Calculated properties

r2SCAN on r2SCAN+rVV10 geometries gives a C atom (bonded to H, O and 2 C) of intact adsorbed AlMe2(OiPr) on amorphous Al2O3 surface with F at an areal density of 7.2 atoms/nm² (coverage 0.90 per nm²) (remark: one small patch, and a learned potential made the glass; the surface is metastable, as it has a lower form; a bond of the surface opens) a Bader charge of C (ground state) of 0.44 e, a Bader charge of C (with the core hole, counting its charge) of -0.60 e and an adsorbate's gain of Bader electrons with the core hole (which overstates the charge transfer) of 0.08.

r2SCAN on r2SCAN+rVV10 geometries predicts that a C atom (in a molecule with no bond to the surface; bonded to 3 H and N; C-N 1.45 Å; one of 2 alike) of intact adsorbed Ta(NMe2)5 on pristine NiAl (110) facet (coverage 1.08 per nm²) has a Bader charge of C (ground state) of 0.38 e.

r2SCAN on r2SCAN+rVV10 geometries predicts that a C atom (in a molecule with no bond to the surface; bonded to 2 H, N and C; C-N 1.46 Å, C-C 1.52 Å) of intact adsorbed Ta(NtBu)(NEt2)3 on β-Si3N4(0001) (6.0 NH2/nm², 6.0 NH/nm²) (coverage 0.67 per nm²) has a Bader charge of C (ground state) of 0.36 e, a Bader charge of C (with the core hole, counting its charge) of -0.73 e and an adsorbate's gain of Bader electrons with the core hole (which overstates the charge transfer) of 0.06.

r2SCAN on r2SCAN+rVV10 geometries predicts that a C atom (in C2H5; bonded to 2 H and C, and to Si of the surface) of reacted ZnEt2 (split into C2H5Zn (on C and Si) and C2H5 (on Si)) on clean (11-20) surface of the 4H polytype of SiC (coverage 0.93 per nm²) (remark: other products may be lower) has a Bader charge of C (ground state) of -0.69 e, a Bader charge of C (with the core hole, counting its charge) of -1.37 e and an adsorbate's gain of Bader electrons with the core hole (which overstates the charge transfer) of 0.25.

r2SCAN on r2SCAN+rVV10 geometries predicts that a C atom (bonded to H, N and C; one of 2 alike) of intact adsorbed pyrrole on TiO2(101) (anatase, clean surface) (coverage 0.86 per nm²) has a Bader charge of C (ground state) of 0.37 e, a Bader charge of C (with the core hole, counting its charge) of -0.78 e, an adsorbate's gain of Bader electrons with the core hole (which overstates the charge transfer) of 0.13 and a range of the initial-state C 1s shifts over the like atoms (highest less lowest) of 0.08 eV.

r2SCAN on r2SCAN+rVV10 geometries gives a C atom (bonded to 3 H and C; one of 8 alike) of intact adsorbed Ta(NtBu)(NEt2)3 on Mo(110) (clean surface) (coverage 0.65 per nm²) (remark: the hole is probably overscreened in this small cell; a charge-transfer final state, so the main line may lie higher) a Bader charge of C (with the core hole, counting its charge) of -1.08 e and an adsorbate's gain of Bader electrons with the core hole (which overstates the charge transfer) of 0.66.

r2SCAN on r2SCAN+rVV10 geometries gives a C atom (bonded to 3 H and C) of intact adsorbed HNEtMe on Cu(111) (clean surface) (coverage 1.14 per nm²) a Bader charge of C (ground state) of -0.01 e.

r2SCAN on r2SCAN+rVV10 geometries predicts that a C atom (bonded to H and 2 C, and to Si of the surface) of intact adsorbed MgCp2 on dehydrated amorphous SiO2 surface exposing strained silicon atoms and bearing 1.4 free OH groups per square nanometer (coverage 0.69 per nm²) (remark: one small patch, and a learned potential made the glass; the surface is metastable, as it has a lower form; partly dissociated, with a bond stretched by over 18%; at best metastable, as a reacted form is lower) has a Bader charge of C (ground state) of -0.56 e, a Bader charge of C (with the core hole, counting its charge) of -1.37 e and an adsorbate's gain of Bader electrons with the core hole (which overstates the charge transfer) of 0.18.

r2SCAN on r2SCAN+rVV10 geometries gives a C atom (bonded to 3 H and C; one of 2 alike) of intact adsorbed SiH3(NEt2) on Ru(0001), with a quarter layer of O in hcp hollows (2×2) (coverage 0.99 per nm²) (remark: at best metastable, as a reacted form is lower; the hole is probably overscreened in this small cell) a Bader charge of C (with the core hole, counting its charge) of -1.13 e and an adsorbate's gain of Bader electrons with the core hole (which overstates the charge transfer) of 0.31.

r2SCAN on r2SCAN+rVV10 geometries predicts that a C atom (bonded to 3 H and Al) of intact adsorbed AlMeCl2 on p(2×2)-O/Ir(111) (0.25 ML, fcc hollow) (coverage 0.98 per nm²) (remark: at best metastable, as a reacted form is lower) has a Bader charge of C (ground state) of -0.72 e, a Bader charge of C (with the core hole, counting its charge) of -1.36 e and an adsorbate's gain of Bader electrons with the core hole (which overstates the charge transfer) of 0.27.

r2SCAN on r2SCAN+rVV10 geometries gives a C atom (bonded to 2 H, C and S) of intact adsorbed EtSH on pristine In0.5Ga0.5As (110) facet (coverage 0.69 per nm²) (remark: the alloy is an ordered stand-in) a Bader charge of C (ground state) of -0.04 e, a Bader charge of C (with the core hole, counting its charge) of -1.09 e and an adsorbate's gain of Bader electrons with the core hole (which overstates the charge transfer) of 0.27.

r2SCAN on r2SCAN+rVV10 geometries predicts that a C atom (in C4F5; bonded to 2 F and C; one of 2 alike) of reacted hexafluorobutadiene (split into C4F5 (on Hf and O) and F (on Hf)) on fluorine-terminated m-HfO2(001) with a bridging F density of 7.6 nm⁻² (coverage 0.95 per nm²) (remark: one of several forms of this termination; the surface is metastable, as it has a lower form; other products may be lower) has a Bader charge of C (ground state) of 1.11 e, a Bader charge of C (with the core hole, counting its charge) of 0.31 e, an adsorbate's gain of Bader electrons with the core hole (which overstates the charge transfer) of 0.25 and a range of the initial-state C 1s shifts over the like atoms (highest less lowest) of 0.08 eV.

r2SCAN on r2SCAN+rVV10 geometries gives a C atom (bonded to 3 H and C; one of 4 alike) of intact adsorbed SiH3(NiPr2) on bare, distorted (100) surface of cubic TaN (coverage 0.65 per nm²) (remark: the thin slab distorts; the surface is metastable, as it has a lower form; at best metastable, as a reacted form is lower; the hole is probably overscreened in this small cell) a Bader charge of C (with the core hole, counting its charge) of -1.12 e and an adsorbate's gain of Bader electrons with the core hole (which overstates the charge transfer) of 0.38.

r2SCAN on r2SCAN+rVV10 geometries gives a C atom (bonded to 3 H and N; C-N 1.46 Å; one of 5 alike) of intact adsorbed HfCp(NMe2)3 on In2O3(111) (bixbyite, clean surface) (coverage 0.56 per nm²) (remark: at best metastable, as a reacted form is lower) a Bader charge of C (ground state) of 0.37 e, a Bader charge of C (with the core hole, counting its charge) of -0.79 e, an adsorbate's gain of Bader electrons with the core hole (which overstates the charge transfer) of 0.15 and a range of the initial-state C 1s shifts over the like atoms (highest less lowest) of 0.64 eV.

r2SCAN on r2SCAN+rVV10 geometries gives a C atom (bonded to 4 C) of intact adsorbed tBuCOOH on ZrO2(-111) (monoclinic, hydroxylated, bridging OH at 4.5 nm⁻²) (coverage 0.75 per nm²) (remark: at best metastable, as a reacted form is lower) a Bader charge of C (ground state) of 0.11 e, a Bader charge of C (with the core hole, counting its charge) of -1.00 e and an adsorbate's gain of Bader electrons with the core hole (which overstates the charge transfer) of 0.09.

r2SCAN on r2SCAN+rVV10 geometries predicts that a C atom (in C2F3O2; bonded to 2 O and C) of the adsorbed product of the step OH* + CF3COOH → O2CCF3* + H2O on hydroxylated SnO2(110) surface of rutile carrying 4.7 terminal plus 4.7 bridging OH per nm² (coverage 0.78 per nm²) (remark: the product may have lower forms; less sure, as electrons probably drifted into a level that the hole pulls down) has a Bader charge of C (with the core hole, counting its charge) of 0.60 e and an adsorbate's gain of Bader electrons with the core hole (which overstates the charge transfer) of 0.24.